First-principles data

compound & space group & case & theory & remark & result \\
\hline
Nb4NiGa & P4/mcc & neutral Ga vacancy, 24-atom cell & HSEsol & - & density of states N(E) averaged over approximately EF ± 0.4 eV 0.712 states/eV per atom \\
YIrO4 & #14 & sulfur replacing oxygen (site 1 of 4), 1-in-32 replacement & DFT-HSE06 & - & density of states N(E) averaged over approximately EF ± 0.4 eV 0.202 states/eV per atom \\
MgZrGa2 & P4/mmm & neutral Ga vacancy, 32-atom cell & r²SCAN+D3(BJ)-ATM & - & density of states N(E) averaged over approximately EF ± 0.4 eV 0.305 states/eV per atom \\
LaRh4In6 & #121 & (100) facet, slab thickness = 10.3 Å & r²SCAN+SOC & doubtful: it includes the strain energy of another functional's geometry & surface energy 1.4 J/m2 \\
BaNbP2O8 & C2/m & neutral O vacancy (site 1 of 3), 36-atom cell & DFT-r2SCAN & - & avg. 1NN radial relaxation around the defect (+ outward, − inward) -0.470 Å; max. displacement of host atoms 0.495 Å \\
Hf4MoPd & #123 & (110) facet, slab thickness = 9.4 Å & rev-vdW-DF2 & doubtful: it includes the strain energy of another functional's geometry & surface energy 2.0 J/m2 \\
ordered ScTi3As0.5P1.5 & #38 & - & DFT-r2SCAN & - & ρ_calc 4.720 g/cm^3; mean nearest-neighbor separation 2.621 Å; a 5.204 Å; unit-cell edge length b 5.204 Å; lattice constant c 14.16 Å; average bond length from As to its 9 closest atoms 2.696 Å \\
Fr4OCl2 & - & (100)-oriented slab, ca. 14 Å thick, in the ordered crystal's own setting, outermost Fr sites occupied by Rb & DFT-HSE06 & - & CBM depth below vacuum 1.4 eV \\
Ta3MoN4 & #10 & arsenic replacing nitrogen (next to 1 Mo and 5 Ta), 1-in-16 replacement & PET-MAD-S 1.6 (machine-learned potential) & - & ΔE_sub 3.8 eV \\
potassium astatide & #225 & neutral astatine vacancy, simulation box of 32 atoms & DD-RSH-CAM & - & calculated widest band gap in the vicinity of the Fermi level 3.554 eV; calculated HOMO-LUMO energy gap ΔEHL 1.157 eV; total magnetization of the cell 1 μB; maximum atom-resolved spin moment 0.005 μB \\
Sc5GaTe4 & #87 & - & DFT-PBEsol & - & single-crystal elastic constant C33 175.2 GPa; single-crystal elastic constant C44 25.97 GPa; Voigt-Reuss-Hill Poisson ratio ν_VRH 0.263; longitudinal acoustic velocity (polycrystalline average) 4.626 km s⁻¹; transverse elastic wave velocity in the polycrystal 2.622 km s⁻¹; Debye temperature ΘD from the average sound velocity 302.0 K \\
TaIr & #51 & indium replacing tantalum (site 1 of 2), 1-in-12 replacement & DFT-PBEsol & - & density of states N(E) averaged over approximately EF ± 0.4 eV 0.742 states/eV per atom \\
RbK2OCl & P4/mbm & - & r²SCAN-L & - & formation energy per atom -1.5 eV per atom \\
Sr2Ag & - & (101)-oriented slab, thickness ≈ 10 Å, In substituted for the outermost Sr & DFT-HSE06 & - & calculated band-gap energy 0.0 eV \\
Mg3La4Sc & - & (110)-oriented slab, thickness ≈ 11 Å, Y substituted for the outermost La & DFT-r2SCAN & - & E_vac − EF 3.3 eV \\
Y3Pt2AuZn3 & #157 & nickel replacing platinum, 1-in-6 replacement & MACE-MPA-0 (machine-learned potential) & - & ΔE_sub 1.7 eV \\